Computed values

Formula & Space group & System & Method & Remark & Result & lab value \\
\hline
YCoGe & #62 & - & r2SCAN meta-GGA & - & volumetric mass density 6.83 g/cm^3; energy above the convex hull of competing phases 25 meV per atom; cohesive energy 4.87 eV atom⁻¹; total density of states (TDOS) at E$_{F}$ 0.46 per eV per atom & - \\
HfZrIr & #62 & (0 1 0) surface plane & r2SCAN meta-GGA & on (010), next to Hf and Zr & dissociation barrier of adsorbed H$_{2}$O (r2SCAN) 0.24 eV; E$_{TS}$(H$_{2}$O dissociation, r²SCAN) -0.839 eV & - \\
wolframite-type ScTaO$_{4}$ & #13 & - & r2SCAN+rVV10 & - & CBM effective mass 2.31 m0 & - \\
Cs$_{2}$AgNbS$_{4}$ & #70 & - & r2SCAN+rVV10 & - & volumetric mass density 3.89 g/cm^3; energy above the convex hull of competing phases -35 meV per atom; cohesive energy 4.19 eV atom⁻¹ & - \\
CaZnOS & P63mc & - & HSE06 hybrid DFT & - & volume per atom 17 Å3/atom & - \\
CaSnO$_{3}$ & #62 & - & HSE06 hybrid DFT & - & calculated minimum vertical gap between the valence and conduction bands 4.33 eV; volumetric mass density 5.57 g/cm^3; energy above the convex hull of competing phases -9 meV per atom & density = 5.572 g/cm³ (perovskite type, X-ray cell volume) \\
Bi8S3 & R-3m & - & r2SCAN+rVV10 & - & net spin moment 0.0 μ_B/atom & - \\
Zr$_{2}$CdAl & #123 & (1 1 0) surface plane & r2SCAN meta-GGA & - & work function φ 3.7 eV & - \\
Rb$_{2}$AgVSe$_{4}$ & #70 & - & DD-RSH-CAM with spin-orbit coupling & - & calculated band gap 2.7 eV & - \\
MgScAlO4 & P2/m & neutral O vacancy, O-rich & HSE06 hybrid DFT & - & formation energy E$_{f}$ 6.3 eV & - \\
ordered Cd$_{0.5}$Zn$_{0.5}$GeP$_{2}$ & #82 & - & r2SCAN meta-GGA & - & volumetric mass density 4.38 g/cm^3; energy above the convex hull of competing phases 12 meV per atom; cohesive energy 3.20 eV atom⁻¹ & - \\
Zr$_{5}$CuBi$_{3}$ & #193 & (21-30) surface plane & r2SCAN+rVV10 & - & surface energy γ 1.4 J/m2 & - \\
Ta24W7Cu & Fm-3m & - & r2SCAN meta-GGA & - & shear modulus of elasticity 64 GPa; elastic modulus 174 GPa & - \\
Sr$_{16}$Pd$_{19}$Zn$_{12}$B & #187 & spin-restricted & r2SCAN meta-GGA & - & volume per atom 24 Å3/atom & - \\
Sr3Fe2O7 & I4/mmm & - & r2SCAN+U & - & volumetric mass density 5.41 g/cm^3; energy above the convex hull of competing phases 0 meV per atom; total density of states (TDOS) at E$_{F}$ 0.09 per eV per atom & - \\
SrSiF$_{6}$ & #166 & - & a search for hops corrected in HSE06 (with a learned potential, which alone relaxed some or all structures) & - & F vacancy migration barrier for 3D diffusion (HSE06) 0.945 eV & - \\
Ag2ZnGeTe4 & I-4 & - & r2SCAN meta-GGA & - & net spin moment 0.0 μ_B/atom & - \\
Y$_{2}$SiTe & #166 & (10-14) surface plane & the study of adsorption in HSE06 (starting from r2SCAN's structures) & at this coverage & C adsorption energy (HSE06) 2.83 eV & - \\
ZrO2 & Pca21 & Sb on Zr's site & r2SCAN, against HSE06's band edges & - & acceptor charge transition level referenced to the VBM 3.20 eV; deepest defect energy level (above the VBM or below the CBM, whichever is closer) 2.29 eV & - \\
BaBe$_{2}$N$_{2}$ & #140 & - & r2SCAN meta-GGA & - & volumetric mass density 4.53 g/cm^3; energy above the convex hull of competing phases -111 meV per atom; cohesive energy 4.98 eV atom⁻¹ & - \\
MgZn2O3 & Cmc21 & - & r2SCAN+rVV10 & - & volume per atom 12 Å3/atom & - \\
Sc$_{4}$GeS$_{3}$ & #139 & - & r2SCAN+rVV10 & - & enthalpy of formation -1.9 eV atom⁻¹ & - \\
Cr$_{2}$SiO$_{8}$ & #147 & - & r2SCAN+rVV10 & - & K$_{0}$ 33 GPa & - \\
MnCo5Ga4 & R-3m & - & r2SCAN meta-GGA & - & K$_{0}$ 180 GPa & - \\
Pd₂AuTe₆ & No. 162 & - & r2SCAN+rVV10 & - & calculated band gap 0.0 eV & - \\
Ba4In2O & I41/amd & - & r2SCAN+rVV10 & - & calculated band gap 0.0 eV & - \\
La$_{3}$Mg$_{7}$In$_{4}$ & #71 & - & r2SCAN+rVV10 & - & K$_{0}$ 46 GPa & - \\
RbBi$_{2}$Br$_{7}$ & #2 & - & r2SCAN+rVV10 & - & shear modulus of elasticity 6 GPa; elastic modulus 16 GPa & - \\
TiOsCu & P63/mmc & - & r2SCAN meta-GGA & - & net spin moment 0.0 μ_B/atom & - \\
InAsO3 & R3m & - & HSE06 hybrid DFT & - & enthalpy of formation -1.4 eV atom⁻¹ & - \\
Y$_{2}$Si & #63 & (0 0 1) surface plane & GGA-PBEsol & - & surface energy γ 1.2 J/m2 & - \\
Cs$_{2}$HfO$_{3}$ & #63 & - & r2SCAN+rVV10 & - & volume per atom 21 Å3/atom & - \\